DFT results

## beta-silicon nitride, Al incorporated on the Si sublattice (Al_Si), ground-state configuration in each charge state
DD-r2SCAN results
remark: not checked against measurements
relaxation volume in charge state 0: 5.0 Å3

## second transition state in the aqueous cleavage of the Si-O bond of Si(OH)2-O in the ring Si(OH)2O(SiH2O)3 (a cluster model of SiO2) by acid hydrolysis with H3O⁺, 3 further explicit waters, etchant at 1 mol/L, associative path; at this point: H transfer
ωB97M-V/SMD//B3LYP-D4 results
Si-O Wiberg bond order (bond to the leaving group): 0.44
IAO partial charge of the central Si: 1.88 e
leaving O atom charge (IAO): -0.89 e

## gas-phase oxidative addition TaHCp2 + H2 → TaH3Cp2
PBE0-D3(BJ)//ωB97X-D3(BJ) results
remark: the same calculation in ωB97M-V missed its lab check on transition metals' reaction enthalpies; strong spin-orbit coupling is left out
molar reaction enthalpy ΔrH at T = 298 K: -119.4 kJ/mol

## amorphous oxide of In and Zn in the atomic ratio 1:1, O atom (neighbours Zn at 1.96 Å (which has 4 O), In at 2.03 Å (5 O), In at 2.13 Å (5 O); 2.53 Å from the defect) at an O vacancy (charge +2; the missing O was bonded to 4 In; nearest metals In at 2.1 Å, In at 2.3 Å, In at 2.6 Å, In at 2.7 Å and Zn at 3.0 Å), smeared by 1 eV, energy axis anchored to the peak position measured for ZnO
r2SCAN with a full core hole results
remark: not checked against measurements; a learned potential made the glass; includes a lasting rearrangement of the glass
oxygen K-edge photoabsorption cross section at peak 1 of 3: 0.63 Mb
oxygen K-edge photoabsorption cross section at peak 2 of 3: 0.83 Mb
O K-edge absorption cross section at the 3rd of 3 peaks: 0.55 Mb

## wurtzite ZnO in P63mc, Sn on Zn's site next to a vacancy of O, charge +2, atom: Zn with 3 O at 1.90 to 1.92 Å, 2.2 Å from the defect
r2SCAN results
QTAIM atomic charge of Zn in the ground state: 1.17 e
Zn Bader charge variation ΔQ with respect to the perfect lattice: -0.10 e

## gas-phase dissociative electron attachment e⁻ + Ge(OMe)2 → Ge(OMe)⁻ + OCH3
B2GP-PLYP-D3(BJ)//ωB97X-D3(BJ) results
remark: not checked against measurements
thermochemical threshold at 0 K: 3.39 eV

## baddeleyite-type (P21/c) ZrO2 with La substituting 6.25% of the cations, dopant-compensating vacancies on 1.56% of the O sites and additional uncompensated vacancies on 3.12% of the O sites, fully relaxed Zr30La2O61 supercell, one special quasi-random structure
r2SCAN+rVV10 results
effective coordination number (ECN) of La: 5.6
average bond length of La: 2.391 Å
effective coordination number (ECN) of Zr: 6.4
average bond length of Zr: 2.140 Å
effective coordination number (ECN) of O: 3.3
average bond length of O: 2.145 Å

## amorphous InGaZnO4, O atom (bonded to 1 In, 1 Ga and 1 Zn; 3.85 Å from the defect) at an O vacancy holding two H (charge +2; as one H on metal and a hydroxyl; the missing O was bonded to 3 In and 1 Zn; nearest metals Zn at 1.7 Å, In at 2.2 Å, In at 2.3 Å, In at 2.5 Å and Zn at 3.0 Å)
HSE06 on r2SCAN geometries results
remark: such values missed their lab check; a learned potential made the glass
¹⁷O quadrupolar coupling constant C_Q: 4.43 MHz

## bare Cu2O(111) surface, ordered monolayer of the phosphonic acid C12H24F3O3P (R-PO(OH)2 → RPO3H* + H*, R = 12,12,12-trifluorododecyl, H* on a surface anion), areal density 3.23 nm⁻², 1-molecule supercell
optB88-vdW on rev-vdW-DF2 geometries results
remark: this kind of calculation missed its lab check; such changes were mostly too negative; a non-stoichiometric surface may be more stable; includes a rearrangement of the surface
work function change upon coating (vacuum level shift, no band bending): 0.03 eV

## silicon–ruthenium neutral-atom pair in isolation, most stable electronic state found within the spin-unrestricted approach
scalar-relativistic r2SCAN results
net number of unpaired electrons at 0.2 Å: 2
net number of unpaired electrons at 0.25 Å: 2
net number of unpaired electrons at 0.3 Å: 2
net number of unpaired electrons at 0.35 Å: 2
net number of unpaired electrons at 0.4 Å: 0.00
net number of unpaired electrons at 0.45 Å: 0.00

## S at the coincidence interface of Cu(111) with bcc Ta(110), A = 0.78 nm² per solute, coincidence lattice of 14:10 surface meshes, azimuthal rotation 10.2°, Ta strained by 3.1% and -2.7%
RPBE results
remark: not checked against measurements; an idealized interface, with no sites tried inside the Ta
minimum segregation energy over all sites, relative to a substitutional site in bulk Cu (negative if bound): -1.86 eV

## subsurface B (interstitial) at stepped Mo(321), 1.8 × 10¹⁴ B atoms/cm², most stable position down to a depth of 2.15 Å
rev-vdW-DF2 results
B z-coordinate relative to the top atoms of the clean slab (positive towards vacuum): -2.51 Å
shortest B–Mo distance: 2.03 Å
net Bader charge of B: -0.85 e

## Ga2O3 with an amorphous structure, O atom (bonded to 3 Ga; 3.10 Å from the defect) at an O vacancy (charge +2; the missing O was bonded to 4 Ga; nearest metals Ga at 1.9 Å, Ga at 2.1 Å, Ga at 2.4 Å, Ga at 2.6 Å and Ga at 3.1 Å)
LAK on r2SCAN geometries results
remark: such values missed their lab check; a learned potential made the glass
¹⁷O quadrupolar coupling constant C_Q: 4.99 MHz

## Si–Si hydrolysis of Si(SiH3)2(OH)-SiH3 (silicon cluster model, aqueous, NH3-assisted), 3 additional explicit water molecules, 1 M etchant, associative mechanism
ωB97M-V/SMD//B3LYP-D4 results
remark: this method missed its lab check
Eel(reactant complex) − Eel(separated reactants): -46.4 kJ/mol
electronic energy of the first transition state (Si–O bond formation with hydrogen transfer) with respect to the isolated reactants: 8.8 kJ/mol
ΔE_elec of the first intermediate (adduct) vs. separated reactants: -19.8 kJ/mol
electronic energy ΔE of intermediate 2 (after bond scission, with a new group bound to the centre) referenced to the free reactants: -25.7 kJ/mol
E_elec(TS3, H transfer) − ΣE_elec(isolated reactants): -13.7 kJ/mol
electronic energy of the post-reactive complex measured from the reactants at infinite separation: -124.4 kJ/mol

## the reaction C2H4* + O* → CH2CH* + OH* on Ru(10-15)
r2SCAN+rVV10//rev-vdW-DF2 results
remark: the same calculation in rev-vdW-DF2 missed its lab check
Ea relative to separately adsorbed reactants: 1.78 eV

## (Zn, Zr)-codoped w-AlN with Zn on 16.7% and Zr on 16.7% of cation sites, (0001)-oriented film at +3% biaxial strain, single Al32Zn8Zr8N48 special quasirandom structure, monodomain
r2SCAN+rVV10 results
clamped-ion piezoelectric stress constant e33: -0.42 C/m²
internal-strain part of the piezoelectric stress constant e33: 3.34 C/m²
C33 at fixed internal atomic coordinates: 366 GPa